DFT results

H-covered Ge(001)-2×1, strained by +1.5% in its plane, reaction H* + H* → H2(g) (recombinative desorption) at neighbouring atoms of two dimers in one row (Ge-H and Ge-H), 2.64 nm² cell / HSE06-D3(BJ)//r2SCAN+rVV10 with a ωB97M-V cluster correction (remark: r2SCAN+rVV10 missed its lab check on barriers) / barrier height: 2.24 eV
Mo(110) (clean surface), surface Mo atom (bonded to 10 Mo, and to 2 F of the adsorbate; 0.1 Å above the adsorbate-free surface's top heavy atom) beside reacted ClF3 (split into Cl (on Mo) and 3 × F (on Mo)), surface concentration Γ = 0.89 nm⁻² / r2SCAN ΔSCF on r2SCAN+rVV10 geometries (remark: its lab check passed, but had no case like this; other products may be lower) / Mo 3d5/2 XPS peak position on a Fermi-referenced binding-energy scale calibrated with one measured line: 227.93 eV / Mo 3d5/2 chemical shift referenced to the substrate's own Mo 3d5/2 line: 0.04 eV / initial-state Mo 3d5/2 chemical shift referenced to the substrate signal: 0.25 eV / Mo 3d5/2 core-level shift from the substrate line (final-state part only): -0.21 eV
Al$_3$Sc [Pm$\bar{3}$m], unsupported 0.72-nm-thick nanosheet with (110) faces, made, 5 atomic layers, Al-terminated on both sides, ordered Cl adlayer of 4.2 atoms/nm² on the top surface, T = 300 K, transport along [001] / PBEsol on rescaled r2SCAN geometries (remark: not checked against measurements) / ballistic conductance per unit width at E − E$_F$ = -0.2 eV: 5.81 G₀/nm / ballistic conductance per unit width at E − E$_F$ = -0.1 eV: 6.35 G₀/nm / ballistic conductance per unit width at E − E$_F$ = +0.1 eV: 5.82 G₀/nm / ballistic conductance per unit width at E − E$_F$ = +0.2 eV: 5.53 G₀/nm
Pd$_5$Pb$_3$ [C2/c], structure relaxed with r2SCAN, axes chosen so that a > b > c / r2SCAN + Boltzmann transport with a constant mean free path (remark: this method missed its lab check; the bands' parts of the mean Hall coefficient nearly cancel, so unequal scattering could change even its sign) / direction-averaged ordinary low-field Hall coefficient R$_H$ at 295 K (negative for electrons): -0.035 ×10⁻¹⁰ m³/C
free-standing 2H-WS$_2$ monolayer containing Co_W beside V_S / HSE06 (remark: a hybrid suits the metal reservoir poorly; not checked against measurements) / formation energy when neutral (from hcp Co, bcc W and α-S): 5.67 eV
a free-standing (101) film of 6 cation layers cut from tetragonal (P42/nmc) ZrO2, indexed on a 3.6 × 3.6 × 5.2 Å cell, bare, doped with 1 La for Zr and 1 interstitial H per 45 Å² cell, dopants in the outermost cation layer / one-shot HSE06 on r2SCAN+rVV10 orbitals and geometries (remark: not checked against measurements; the k-mesh can miss a band edge) / ionisation potential of the dopant-side surface: 6.72 eV / ionization potential on the side away from the dopants: 7.89 eV / E$_{vac}$ − E$_{CBM}$ at the surface near the dopants: 1.25 eV / far-side electron affinity: 2.42 eV / calculated bandgap (counting any surface states): 5.47 eV
bare W(110) slab, bis(ethylbenzene)molybdenum adsorbed on a full inhibitor layer of acetylacetone (enol) (bound by Hacac → C5H7O2* + ½ H2; 2.7 per nm²), supercell area 1.48 nm², p$_{gas}$ = 10 Pa / transition-state theory on r2SCAN+rVV10 (remark: not checked against measurements; with estimated vibrations) / common logarithm of the fraction of sites occupied by the intact molecule at equilibrium at 250 °C, disregarding reactions: -8.1
S substituting for Ni at the Σ5 (210)[001] symmetric tilt grain boundary in fluorite NiSi2, one solute atom per 1.30 nm² / r2SCAN (remark: not checked against measurements) / ΔE$_{seg}$ for the lowest-energy segregation site, bulk NiSi$_2$ substitutional reference (negative = attractive): -2.82 eV
the gas-phase dissociative ionization e⁻ + HfCp(NH2) → HfCp + NH2⁺ + 2 e⁻ / CCSD(T)//ωB97X-D3(BJ) (remark: not checked against measurements; spin-contaminated) / thermochemical reaction threshold ΔE(0 K): 15.50 eV
gaseous YCl2(NCO), name: dichloro(isocyanato)yttrium / ωB97M-V without VV10//ωB97X-D3(BJ) (remark: not checked against measurements) / static isotropic electronic polarizability α$_{iso}$: 13.0 Å^3
dissociation of adsorbed Mo(NH$_2$)I$_3$ into adsorbed Mo(NH$_2$)I$_2$ and I on Mo/N-terminated β-Mo$_2$N(001) / harmonic transition-state theory on RPBE//rev-vdW-DF2 (remark: the program warned about an electronic state; close to its periodic image, so may depend on the cell's size; further bonds break past the saddle) / log10 of the forward rate constant in s⁻¹ at 200 °C: 13.0 / log10 of the forward rate constant in s⁻¹ at 300 °C: 13.0 / log10 of the forward rate constant in s⁻¹ at 400 °C: 13.0
bixbyite In$_2$O$_3$ [Ia$\bar{3}$], arsenic atom occupying an oxygen lattice site (As$_\text{O}$), charge state +1, off-center As, free-carrier scattering neglected, defect concentration 1×10²⁰ cm⁻³ / r2SCAN + T-matrix and Boltzmann transport (remark: this method missed its lab check on dopants that give free carriers; the defect's scattering is probably a little low) / k$_L$ (T = 300 K, boundary scattering length 20 nm): 3.10 W m-1 K-1 / k$_L$ (T = 300 K, boundary scattering length 100 nm): 4.63 W m-1 K-1 / k$_L$ (T = 300 K, boundary scattering length 1000 nm): 7.46 W m-1 K-1
adatom on Cu(111), added Cu atom (originally bonded to 3 Cu) carrying 2 Cl and 1 N2H4, 1.37 nm² supercell / r2SCAN+rVV10 / net Bader charge on the Cu atom: 0.56 e / Q$_{Bader}$(ligands, total): -1.05 e / outward movement of the Cu atom: 0.16 angstrom / shortest copper–surface bond length: 2.44 angstrom / number of bonds anchoring the copper atom to the surface that remain: 3
V_O in a-In-Ga-Zn-O (In:Ga:Zn = 2:1:2), 161-atom supercell, sample 4, E$_F$ at the CBM, referenced to ½O$_2$ / r2SCAN (remark: a learned potential made the glass; not checked against measurements; corrected for the glass's own relaxation) / formation energy of the most stable site plus percolation barrier for migration, charge +2: 2.98 eV
TiN-electrode MIM stack, TiN(001)/a-ZrO$_2$/TiN(001), interface (2) / r2SCAN (remark: one small model of the interface; the same calculation in HSE06 failed its lab check on electron barriers) / hole Schottky barrier height at the metal/oxide interface: 3.39 eV
wurtzite AlN with Sc on 50% of the cation sites, with the dopants filling adjacent basal planes in turn, stress-free, Al24Sc24N48 cell / r2SCAN+rVV10 / mean Born effective charge of Sc, ⊥ c: 3.21 e / mean Z*$_{zz}$ of Sc (z ∥ c): 2.89 e / mean Born effective charge of Al, ⊥ c: 2.58 e / mean Z*$_{zz}$ of Al (z ∥ c): 2.97 e / mean Born effective charge of N, ⊥ c: -2.90 e / mean Z*$_{zz}$ of N (z ∥ c): -2.93 e
(101)-oriented α-cristobalite SiO$_2$ capped with 4.9 NH$_2$ per nm² of surface, reaction BuSH → SBu* + H* (by S-H scission, opening one of the surface's Si-O bonds; BuSH = butanethiol), surface cell area 1.63 nm² / HSE06-D3(BJ)//r2SCAN+rVV10 (remark: r2SCAN+rVV10 missed its lab check on barriers; the slab has a lower form; the surface is metastable, as it has a lower form) / activation barrier relative to the adsorbed state: 1.91 eV / E$_{TS}$ relative to the separated reactants: 1.19 eV
amorphous InGaZnO_x (In/Ga/Zn molar ratio 5/1/3), defect-free / LAK ΔSCF on r2SCAN geometries (remark: such values missed their lab check; a learned potential made the glass) / change in the mean binding-energy difference O 1s less In 3d (relative to crystalline In2O3, highest of 4 quenched samples): 0.08 eV / 1σ dispersion over 4 quenched configurations of the change in the site-averaged BE difference, O 1s minus In 3d: 0.06 eV / change in the mean binding-energy difference O 1s less Zn 2p (relative to crystalline ZnO, mean over 4 quenched samples): -0.49 eV / change in the mean binding-energy difference O 1s less Zn 2p (relative to crystalline ZnO, lowest of 4 quenched samples): -0.58 eV / change in the mean binding-energy difference O 1s less Zn 2p (relative to crystalline ZnO, highest of 4 quenched samples): -0.37 eV / 1σ dispersion over 4 quenched configurations of the change in the site-averaged BE difference, O 1s minus Zn 2p: 0.09 eV
a-InGaZnO$_4$ obtained at a quenching rate of 270 K ps⁻¹, O atom (bonded to 2 Ga and 1 Zn; 3.62 Å from the defect) at an O vacancy holding one H (charge -1; as H on metal; the missing O was bonded to 1 In and 3 Zn; nearest metals In at 1.6 Å, In at 1.8 Å, Zn at 2.0 Å, Zn at 3.6 Å and In at 3.9 Å) / r2SCAN (remark: not checked against measurements; a learned potential made the glass; metals trap two of the electrons, and in HSE06 such forms are almost never as stable as charge +1; includes a lasting rearrangement of the glass; without the cell's charged background, about 0.2 eV higher per unit of positive charge; with the core hole its sign may differ) / initial-state chemical shift of the O 1s binding energy from its mean in the defect-free film: 0.33 eV / initial-state ΔBE(O 1s) vs. the same atom without the defect: 0.26 eV
adsorbed NO layer on N-terminated ε-phase TaN(10$\bar{1}$1), supercell area of 1.12 nm² / r2SCAN+rVV10//rev-vdW-DF2 (remark: not checked against measurements; the surface itself rearranges; may be too high, as it was run without spin) / average adsorption energy per adsorbate at a coverage of 5.4 nm⁻² (negative if bound): -3.63 eV
amorphous InGaZnO_x (In/Ga/Zn molar ratio 1/1/4), O atom (bonded to 1 In and 3 Zn; 3.46 Å from the defect) at an O vacancy (charge 0; the missing O was bonded to 1 Ga and 2 Zn; nearest metals Zn at 1.5 Å, Ga at 1.6 Å, Zn at 1.8 Å, Zn at 3.4 Å and In at 3.6 Å) / HSE06 on r2SCAN geometries (remark: such values missed their lab check; a learned potential made the glass) / oxygen-17 quadrupolar coupling C_Q: 2.46 MHz
amorphous In-Ga-Zn oxide (In:Ga:Zn = 2:1:3), O atom (bonded to 1 In, 1 Ga and 2 Zn at 1.86 to 2.32 Å), defect-free, quenched sample 2 / r2SCAN with semicore states (remark: such values missed their lab check; a learned potential made the glass; the sign means little, as η is near 1) / oxygen-17 quadrupolar coupling C_Q: -2.21 MHz
bare monoclinic HfO2(001), Mo atom (bonded to 2 O and 2 Cl, and to 2 O of the surface) of intact adsorbed MoO2Cl2, coverage 0.95 per nm² / PBEsol ΔSCF on r2SCAN+rVV10 geometries (remark: its lab check passed, but had no case like this; the surface is metastable, as it has a lower form; partly dissociated, with a bond stretched by over 18%; its calibration, in a metal, may not carry over; at best metastable, as a reacted form is lower; a bond of the surface opens; less sure, as electrons probably drifted into a level that the hole pulls down; functionals disagree widely; less sure for a transition metal in a compound) / Mo 3d5/2 core ionization energy (relative to the vacuum level of the surface with no adsorbate, calibrated using one experimental peak): 237.56 eV
the gas-phase dissociative ionization e⁻ + Mo(MeCp)(CO)(NO) → Mo(MeCp)(CO) + NO⁺ + 2 e⁻ / r2SCAN-D4//ωB97X-D3(BJ) (remark: not checked against measurements; a ground state's spin is unsure) / thermochemical reaction threshold ΔE(0 K): 13.34 eV